DFT results

## Fe$_2$CoMn$_3$ (P2/m)
DFT (PBEsol) results
magnetic moment: 0.00 μB per atom